Relaxed structures from a DFT study of these cases, among others:
- the reaction 1/2 H2(g) → H(surface) on initially bare InP(110), after adsorbing 1.4 H per nm²
- the reaction H(g) → H(surface) on initially bare InP(110), after adsorbing 1.4 H per nm²
- the removal of one surface atom as In(g) on bare InP(110)
- the reaction 1/2 H2(g) → H(surface) on initially bare InP(110), after adsorbing 2.7 H per nm²
- the reaction H(g) → H(surface) on initially bare InP(110), after adsorbing 2.7 H per nm²
- the removal of one surface atom as InH(g) on initially bare InP(110), after adsorbing 2.7 H per nm²
- the removal of one surface atom as InH3(g) on initially bare InP(110), after adsorbing 2.7 H per nm²
- the removal of one surface atom as PH3(g) on initially bare InP(110), after adsorbing 2.7 H per nm²

They can include metastable forms and reference structures, such as a clean host or a free molecule. Learned potentials proposed many of the starting structures, and made any amorphous part.

The surface at one coverage (2 H, 30 In and 30 P atoms), relaxed in r2SCAN+rVV10 with the first 24 atoms held:
62
Lattice="12.4857 0 0 0 11.7716 0 0 0 28" pbc="T T F"
P 2.082 1.655 2
P 6.243 1.657 2.001
P 10.404 1.655 2
P 2.081 7.543 2.002
P 6.243 7.545 2.001
P 10.405 7.543 2.002
In 0 0.414 2.65
In 4.163 0.413 2.651
In 8.323 0.413 2.651
In 0 6.3 2.651
In 4.162 6.301 2.651
In 8.323 6.301 2.651
In 2.083 2.927 4.23
In 6.243 2.928 4.231
In 10.403 2.927 4.23
In 2.08 8.813 4.234
In 6.243 8.815 4.232
In 10.406 8.813 4.234
P 0 4.403 4.308
P 4.162 4.407 4.311
P 8.323 4.407 4.311
P 0 10.293 4.313
P 4.161 10.292 4.313
P 8.325 10.292 4.313
In 0.004 0.017 6.382
In 4.16 0.016 6.382
P 2.082 1.518 6.399
P 6.255 1.485 6.362
P 10.394 1.485 6.361
In 4.175 5.894 6.392
In 8.325 5.904 6.39
In 12.475 5.89 6.389
P 2.081 7.371 6.371
P 6.246 7.404 6.397
P 10.405 7.403 6.397
In 8.324 11.724 6.463
P 4.169 10.267 8.434
P 12.482 10.268 8.434
In 6.265 2.914 8.476
In 10.385 2.914 8.476
In 2.083 2.963 8.537
P 4.183 4.41 8.484
P 8.325 4.418 8.49
P 12.467 4.409 8.483
In 2.082 8.803 8.499
In 6.341 8.87 8.528
In 10.312 8.87 8.528
P 8.326 10.44 8.638
In 0.111 0.37 10.085
In 4.056 0.369 10.084
In 4.176 6.347 10.101
In 8.326 6.346 10.126
In 12.476 6.346 10.099
P 6.34 1.322 10.491
P 10.312 1.322 10.491
P 2.084 1.692 10.805
P 2.083 7.568 10.75
P 6.247 7.583 10.77
P 10.406 7.583 10.769
In 8.326 11.164 11.352
H 5.951 2.258 11.489
H 10.701 2.258 11.49

The surface at one coverage (4 H, 30 In and 30 P atoms), relaxed in r2SCAN+rVV10 with the first 24 atoms held:
64
Lattice="12.4857 0 0 0 11.7716 0 0 0 28" pbc="T T F"
P 2.082 1.655 2
P 6.243 1.657 2.001
P 10.404 1.655 2
P 2.081 7.543 2.002
P 6.243 7.545 2.001
P 10.405 7.543 2.002
In 0 0.414 2.65
In 4.163 0.413 2.651
In 8.323 0.413 2.651
In 0 6.3 2.651
In 4.162 6.301 2.651
In 8.323 6.301 2.651
In 2.083 2.927 4.23
In 6.243 2.928 4.231
In 10.403 2.927 4.23
In 2.08 8.813 4.234
In 6.243 8.815 4.232
In 10.406 8.813 4.234
P 0 4.403 4.308
P 4.162 4.407 4.311
P 8.323 4.407 4.311
P 0 10.293 4.313
P 4.161 10.292 4.313
P 8.325 10.292 4.313
In 12.468 0.005 6.392
P 2.083 1.478 6.359
P 6.248 1.483 6.359
P 10.4 1.506 6.386
In 4.168 5.915 6.384
In 8.324 5.888 6.394
In 12.478 5.886 6.391
P 2.072 7.39 6.39
P 6.253 7.398 6.393
P 10.402 7.381 6.379
In 4.171 11.762 6.426
In 8.337 11.761 6.425
In 6.244 2.937 8.447
In 2.092 2.995 8.403
P 4.178 4.429 8.48
P 8.325 4.401 8.483
P 12.454 4.384 8.468
In 2.112 8.814 8.542
In 6.273 8.835 8.542
In 10.355 8.81 8.518
P 4.175 10.306 8.502
P 8.331 10.346 8.515
P 12.474 10.259 8.453
In 10.369 2.869 8.567
In 12.283 0.333 10.133
In 8.325 6.319 10.127
In 12.479 6.309 10.094
In 4.171 6.351 10.124
P 2.108 1.362 10.396
P 6.276 1.35 10.435
In 4.211 11.621 10.688
In 8.476 11.741 10.687
P 10.366 1.689 10.827
P 2.068 7.543 10.776
P 6.254 7.561 10.787
P 10.411 7.551 10.762
H 1.958 2.214 11.518
H 6.24 2.212 11.56
H 8.34 10.708 12.067
H 4.119 10.75 12.166

A gas (1 H and 1 In atoms), relaxed in r2SCAN+rVV10:
2
pbc="F F F"
In 0.001 0.01 -0.924
H -0.001 -0.01 0.924

The surface at one coverage (6 H, 30 In and 30 P atoms), relaxed in r2SCAN+rVV10 with the first 24 atoms held:
66
Lattice="12.4857 0 0 0 11.7716 0 0 0 28" pbc="T T F"
P 2.082 1.655 2
P 6.243 1.657 2.001
P 10.404 1.655 2
P 2.081 7.543 2.002
P 6.243 7.545 2.001
P 10.405 7.543 2.002
In 0 0.414 2.65
In 4.163 0.413 2.651
In 8.323 0.413 2.651
In 0 6.3 2.651
In 4.162 6.301 2.651
In 8.323 6.301 2.651
In 2.083 2.927 4.23
In 6.243 2.928 4.231
In 10.403 2.927 4.23
In 2.08 8.813 4.234
In 6.243 8.815 4.232
In 10.406 8.813 4.234
P 0 4.403 4.308
P 4.162 4.407 4.311
P 8.323 4.407 4.311
P 0 10.293 4.313
P 4.161 10.292 4.313
P 8.325 10.292 4.313
P 2.081 1.479 6.357
P 6.243 1.479 6.357
P 10.404 1.479 6.358
In 0 5.896 6.385
In 4.162 5.9 6.388
In 8.324 5.899 6.388
P 2.08 7.386 6.384
P 6.243 7.388 6.384
P 10.406 7.386 6.384
In 0 11.757 6.43
In 4.162 11.756 6.43
In 8.323 11.756 6.43
In 2.082 2.947 8.43
In 6.243 2.947 8.431
In 10.405 2.948 8.431
P 0 4.411 8.48
P 4.162 4.412 8.481
P 8.324 4.412 8.481
In 2.08 8.817 8.527
In 6.243 8.817 8.527
In 10.405 8.817 8.527
P 0 10.3 8.501
P 4.162 10.299 8.501
P 8.324 10.299 8.501
In 0 6.34 10.112
In 4.162 6.34 10.114
In 8.324 6.34 10.114
P 2.081 1.359 10.421
P 6.243 1.359 10.421
P 10.404 1.359 10.421
In -0.001 11.638 10.68
In 4.161 11.637 10.679
In 8.323 11.637 10.679
P 2.081 7.556 10.778
P 6.243 7.556 10.779
P 10.405 7.556 10.778
H 2.081 2.201 11.561
H 6.243 2.2 11.561
H 10.404 2.201 11.561
H 4.16 10.738 12.146
H 8.323 10.738 12.146
H 12.484 10.739 12.146

The surface at one coverage (8 H, 30 In and 30 P atoms), relaxed in r2SCAN+rVV10 with the first 24 atoms held:
68
Lattice="12.4857 0 0 0 11.7716 0 0 0 28" pbc="T T F"
P 2.082 1.655 2
P 6.243 1.657 2.001
P 10.404 1.655 2
P 2.081 7.543 2.002
P 6.243 7.545 2.001
P 10.405 7.543 2.002
In 0 0.414 2.65
In 4.163 0.413 2.651
In 8.323 0.413 2.651
In 0 6.3 2.651
In 4.162 6.301 2.651
In 8.323 6.301 2.651
In 2.083 2.927 4.23
In 6.243 2.928 4.231
In 10.403 2.927 4.23
In 2.08 8.813 4.234
In 6.243 8.815 4.232
In 10.406 8.813 4.234
P 0 4.403 4.308
P 4.162 4.407 4.311
P 8.323 4.407 4.311
P 0 10.293 4.313
P 4.161 10.292 4.313
P 8.325 10.292 4.313
P 6.243 1.462 6.345
In 0.001 0.005 6.415
P 2.082 1.496 6.369
P 10.405 1.496 6.369
In 4.168 5.893 6.386
In 8.319 5.892 6.386
P 2.074 7.356 6.353
P 6.243 7.388 6.391
P 10.412 7.356 6.353
In 4.151 11.759 6.429
In 8.335 11.759 6.429
In 0 5.845 6.451
In 6.244 2.926 8.409
In 1.977 2.998 8.428
In 10.511 2.998 8.428
In 2.053 8.808 8.443
In 10.435 8.809 8.443
P 4.156 4.379 8.464
P 8.332 4.379 8.464
In 6.244 8.842 8.513
P 0.001 10.314 8.492
P 4.143 10.29 8.499
P 8.344 10.29 8.499
P 0.001 4.557 8.637
In 4.27 6.292 10.082
In 8.219 6.292 10.082
P 6.243 1.349 10.418
P 2.078 1.381 10.412
P 10.41 1.382 10.412
P 1.98 7.227 10.476
P 10.508 7.229 10.476
In 0.001 11.667 10.666
In 4.145 11.651 10.662
In 8.342 11.651 10.662
P 6.244 7.595 10.811
In 0 5.375 11.316
H 2.341 8.159 11.487
H 10.148 8.161 11.487
H 2.065 2.205 11.565
H 6.243 2.199 11.552
H 10.423 2.205 11.566
H 4.124 10.719 12.115
H 8.361 10.72 12.115
H 12.484 10.692 12.093

The surface at one coverage (12 H, 30 In and 30 P atoms), relaxed in r2SCAN+rVV10 with the first 24 atoms held:
72
Lattice="12.4857 0 0 0 11.7716 0 0 0 28" pbc="T T F"
P 2.082 1.655 2
P 6.243 1.657 2.001
P 10.404 1.655 2
P 2.081 7.543 2.002
P 6.243 7.545 2.001
P 10.405 7.543 2.002
In 0 0.414 2.65
In 4.163 0.413 2.651
In 8.323 0.413 2.651
In 0 6.3 2.651
In 4.162 6.301 2.651
In 8.323 6.301 2.651
In 2.083 2.927 4.23
In 6.243 2.928 4.231
In 10.403 2.927 4.23
In 2.08 8.813 4.234
In 6.243 8.815 4.232
In 10.406 8.813 4.234
P 0 4.403 4.308
P 4.162 4.407 4.311
P 8.323 4.407 4.311
P 0 10.293 4.313
P 4.161 10.292 4.313
P 8.325 10.292 4.313
P 2.081 1.474 6.355
P 6.242 1.474 6.355
P 10.404 1.474 6.355
In -0.001 5.871 6.421
In 4.162 5.874 6.424
In 8.323 5.874 6.424
P 2.08 7.358 6.356
P 6.242 7.359 6.355
P 10.405 7.358 6.356
In -0.001 11.762 6.425
In 4.161 11.761 6.424
In 8.323 11.761 6.425
In 2.081 2.945 8.423
In 6.243 2.945 8.423
In 10.404 2.945 8.423
In 2.08 8.83 8.423
In 6.243 8.831 8.423
In 10.405 8.831 8.423
P 0 4.413 8.501
P 4.162 4.413 8.503
P 8.323 4.413 8.503
P 0 10.299 8.502
P 4.161 10.299 8.502
P 8.324 10.299 8.503
P 2.081 1.365 10.434
P 6.243 1.364 10.434
P 10.404 1.365 10.434
P 2.08 7.25 10.434
P 6.243 7.251 10.434
P 10.405 7.25 10.434
In -0.001 5.771 10.673
In 4.161 5.772 10.674
In 8.323 5.772 10.674
In 0 11.658 10.674
In 4.161 11.657 10.674
In 8.323 11.657 10.675
H 2.082 2.205 11.574
H 6.243 2.205 11.574
H 10.405 2.205 11.574
H 2.081 8.091 11.574
H 6.243 8.091 11.574
H 10.406 8.091 11.574
H -0.001 4.784 12.092
H 4.161 4.785 12.094
H 8.323 4.785 12.094
H -0.001 10.672 12.094
H 4.161 10.671 12.094
H 8.323 10.671 12.095

The surface at one coverage (16 H, 30 In and 30 P atoms), relaxed in r2SCAN+rVV10 with the first 24 atoms held:
76
Lattice="12.4857 0 0 0 11.7716 0 0 0 28" pbc="T T F"
P 2.082 1.655 2
P 6.243 1.657 2.001
P 10.404 1.655 2
P 2.081 7.543 2.002
P 6.243 7.545 2.001
P 10.405 7.543 2.002
In 0 0.414 2.65
In 4.163 0.413 2.651
In 8.323 0.413 2.651
In 0 6.3 2.651
In 4.162 6.301 2.651
In 8.323 6.301 2.651
In 2.083 2.927 4.23
In 6.243 2.928 4.231
In 10.403 2.927 4.23
In 2.08 8.813 4.234
In 6.243 8.815 4.232
In 10.406 8.813 4.234
P 0 4.403 4.308
P 4.162 4.407 4.311
P 8.323 4.407 4.311
P 0 10.293 4.313
P 4.161 10.292 4.313
P 8.325 10.292 4.313
In 0 0.033 6.381
P 2.097 1.476 6.36
P 6.243 1.487 6.367
P 10.389 1.476 6.361
In 0 5.914 6.377
In 4.173 5.865 6.427
In 8.312 5.866 6.427
P 2.095 7.359 6.361
P 6.243 7.372 6.367
P 10.39 7.36 6.361
In 4.173 11.752 6.428
In 8.312 11.752 6.428
P 0.001 4.296 8.334
P 0.001 10.183 8.336
In 2.139 2.886 8.471
In 10.348 2.887 8.471
In 6.243 2.951 8.458
P 4.16 4.425 8.516
P 8.326 4.425 8.516
In 2.138 8.771 8.47
In 6.243 8.837 8.458
In 10.349 8.772 8.471
P 4.159 10.31 8.515
P 8.327 10.31 8.515
H 0.001 5.085 9.509
H 0.001 10.968 9.513
P 6.243 1.348 10.446
P 6.243 7.235 10.447
P 2.109 1.504 10.607
P 10.375 1.506 10.608
P 2.108 7.39 10.607
P 10.375 7.392 10.608
In 4.119 5.796 10.691
In 8.366 5.796 10.691
In 4.119 11.681 10.69
In 8.366 11.681 10.69
H 2.602 2.516 11.469
H 9.881 2.518 11.469
H 2.601 8.402 11.47
H 9.882 8.404 11.47
H 6.243 2.204 11.576
H 6.243 8.091 11.576
H 12.483 4.856 11.798
H 12.483 10.745 11.801
In 12.484 0.7 11.957
In 12.484 6.583 11.957
H 4.162 4.767 12.081
H 8.323 4.765 12.08
H 4.162 10.653 12.082
H 8.323 10.651 12.08
H 12.484 1.622 13.406
H 12.484 7.503 13.407

The surface at one coverage (16 H, 30 In and 30 P atoms), relaxed in r2SCAN+rVV10 with the first 24 atoms held:
76
Lattice="12.4857 0 0 0 11.7716 0 0 0 28" pbc="T T F"
P 2.082 1.655 2
P 6.243 1.657 2.001
P 10.404 1.655 2
P 2.081 7.543 2.002
P 6.243 7.545 2.001
P 10.405 7.543 2.002
In 0 0.414 2.65
In 4.163 0.413 2.651
In 8.323 0.413 2.651
In 0 6.3 2.651
In 4.162 6.301 2.651
In 8.323 6.301 2.651
In 2.083 2.927 4.23
In 6.243 2.928 4.231
In 10.403 2.927 4.23
In 2.08 8.813 4.234
In 6.243 8.815 4.232
In 10.406 8.813 4.234
P 0 4.403 4.308
P 4.162 4.407 4.311
P 8.323 4.407 4.311
P 0 10.293 4.313
P 4.161 10.292 4.313
P 8.325 10.292 4.313
P 2.085 1.464 6.346
P 6.258 1.456 6.336
P 10.394 1.473 6.354
In 4.169 5.882 6.416
In 8.347 5.877 6.434
In 12.443 5.933 6.374
P 2.078 7.358 6.358
P 6.251 7.353 6.352
P 10.388 7.416 6.407
In 8.333 11.723 6.441
In 4.18 11.765 6.412
In 12.474 11.766 6.418
In 2.123 2.913 8.419
In 6.247 2.935 8.39
In 10.299 2.924 8.431
P 12.463 4.321 8.371
In 6.276 8.792 8.445
In 2.076 8.921 8.352
P 4.162 4.41 8.489
P 8.279 4.431 8.527
P 8.376 10.233 8.494
P 4.204 10.297 8.481
P 12.454 10.306 8.478
In 10.45 8.682 8.673
H 12.48 5.116 9.546
P 10.386 1.344 10.439
P 2.082 1.357 10.439
P 6.225 1.358 10.405
P 6.279 7.191 10.449
P 2.347 7.495 10.483
In 0 11.649 10.638
In 8.291 11.64 10.607
In 4.225 5.722 10.673
In 4.165 11.646 10.65
In 8.231 5.491 10.918
In 10.482 7.048 10.936
H 1.092 7.03 10.951
H 6.253 2.198 11.543
H 2.615 8.435 11.503
H 2.103 2.202 11.575
H 10.364 2.183 11.579
H 6.183 8.049 11.574
H 11.98 6.524 11.679
H 7.452 4.272 11.898
H 4.046 4.754 12.092
H 0.005 10.688 12.085
H 4.147 10.663 12.077
H 8.268 10.703 12.071
P 9.877 8.528 13.141
H 8.528 8.669 13.516
H 10.332 9.821 13.469
H 10.339 7.852 14.291

The surface at one coverage (18 H, 30 In and 30 P atoms), relaxed in r2SCAN+rVV10 with the first 24 atoms held:
78
Lattice="12.4857 0 0 0 11.7716 0 0 0 28" pbc="T T F"
P 2.082 1.655 2
P 6.243 1.657 2.001
P 10.404 1.655 2
P 2.081 7.543 2.002
P 6.243 7.545 2.001
P 10.405 7.543 2.002
In 0 0.414 2.65
In 4.163 0.413 2.651
In 8.323 0.413 2.651
In 0 6.3 2.651
In 4.162 6.301 2.651
In 8.323 6.301 2.651
In 2.083 2.927 4.23
In 6.243 2.928 4.231
In 10.403 2.927 4.23
In 2.08 8.813 4.234
In 6.243 8.815 4.232
In 10.406 8.813 4.234
P 0 4.403 4.308
P 4.162 4.407 4.311
P 8.323 4.407 4.311
P 0 10.293 4.313
P 4.161 10.292 4.313
P 8.325 10.292 4.313
In 12.483 0.004 6.412
P 2.094 1.471 6.356
P 6.248 1.475 6.364
P 10.393 1.474 6.354
In 4.168 5.874 6.423
In 8.33 5.873 6.434
In 12.467 5.922 6.368
P 2.084 7.36 6.368
P 6.246 7.357 6.357
P 10.391 7.38 6.353
In 4.176 11.749 6.432
In 8.322 11.741 6.435
In 2.147 2.93 8.429
In 10.326 2.929 8.431
In 6.266 2.962 8.431
P 12.48 4.32 8.354
In 2.046 8.846 8.426
P 4.177 4.438 8.517
In 6.267 8.796 8.452
In 10.428 8.751 8.501
P 4.17 10.262 8.501
P 8.354 10.258 8.497
P 12.461 10.306 8.464
P 8.32 4.459 8.552
H 12.458 5.133 9.512
H 10.557 7.7 9.876
P 6.241 1.345 10.419
P 2.096 1.355 10.437
P 10.398 1.353 10.44
P 6.286 7.221 10.472
P 2.169 7.498 10.623
In 8.313 11.634 10.646
In 0.008 11.657 10.62
In 4.148 5.834 10.67
In 4.174 11.633 10.658
In 8.166 5.485 10.934
H 2.781 8.494 11.427
H 9.642 6.215 11.469
H 2.099 2.19 11.58
H 6.248 2.169 11.569
H 10.396 2.193 11.581
H 6.217 8.091 11.589
H 12.299 5.053 11.792
H 7.399 4.243 11.883
H 0.014 10.662 12.046
H 4.026 4.811 12.067
H 10.182 8.811 12.062
H 4.16 10.676 12.102
H 8.344 10.664 12.086
In 0.607 6.464 12.374
P 11.037 8.137 12.949
H 10.084 7.508 13.774
H 11.393 9.2 13.803
H 1.36 6.674 13.912

A gas (2 H and 1 In atoms, net moment 1 μB), relaxed in r2SCAN+rVV10:
3
pbc="F F F"
In 0.007 -0.01 -0.585
H 1.52 -0.032 0.311
H -1.527 0.042 0.274

The surface at one coverage (24 H, 30 In and 30 P atoms), relaxed in r2SCAN+rVV10 with the first 24 atoms held:
84
Lattice="12.4857 0 0 0 11.7716 0 0 0 28" pbc="T T F"
P 2.082 1.655 2
P 6.243 1.657 2.001
P 10.404 1.655 2
P 2.081 7.543 2.002
P 6.243 7.545 2.001
P 10.405 7.543 2.002
In 0 0.414 2.65
In 4.163 0.413 2.651
In 8.323 0.413 2.651
In 0 6.3 2.651
In 4.162 6.301 2.651
In 8.323 6.301 2.651
In 2.083 2.927 4.23
In 6.243 2.928 4.231
In 10.403 2.927 4.23
In 2.08 8.813 4.234
In 6.243 8.815 4.232
In 10.406 8.813 4.234
P 0 4.403 4.308
P 4.162 4.407 4.311
P 8.323 4.407 4.311
P 0 10.293 4.313
P 4.161 10.292 4.313
P 8.325 10.292 4.313
In 0 0.019 6.391
In 4.162 0.018 6.391
In 8.324 0.018 6.391
P 2.082 1.497 6.38
P 6.243 1.497 6.38
P 10.405 1.497 6.38
In 0 5.899 6.387
In 4.162 5.903 6.39
In 8.324 5.903 6.39
P 2.08 7.38 6.38
P 6.243 7.382 6.379
P 10.406 7.38 6.38
P 0 4.288 8.361
P 4.162 4.289 8.362
P 8.324 4.289 8.362
P 0 10.174 8.361
P 4.162 10.173 8.361
P 8.325 10.173 8.361
In 2.082 2.785 8.596
In 6.243 2.786 8.596
In 10.405 2.785 8.596
In 2.081 8.67 8.595
In 6.243 8.67 8.595
In 10.406 8.67 8.595
H 0 5.092 9.528
H 4.162 5.091 9.531
H 8.325 5.091 9.531
H 0 10.974 9.53
H 4.162 10.973 9.531
H 8.325 10.974 9.531
In 2.082 1.377 10.989
In 6.243 1.378 10.989
In 10.405 1.377 10.988
In 2.079 7.269 10.992
In 6.244 7.266 10.99
In 10.407 7.27 10.994
H 2.073 5.558 11.338
H 6.246 5.555 11.334
H 10.409 5.56 11.34
H 2.082 11.436 11.326
H 6.244 11.437 11.327
H 10.404 11.436 11.326
H 0.001 3.678 12.234
H 4.162 3.679 12.232
H 8.324 3.68 12.231
H 0 9.588 12.199
H 4.164 9.573 12.221
H 8.322 9.577 12.217
P 0 2.268 12.26
P 4.162 2.269 12.26
P 8.324 2.27 12.259
P 0.001 8.178 12.254
P 4.163 8.163 12.257
P 8.324 8.167 12.257
H 0 2.065 13.659
H 4.162 2.068 13.659
H 8.325 2.07 13.659
H 0 8.005 13.657
H 4.163 7.97 13.658
H 8.323 7.978 13.658
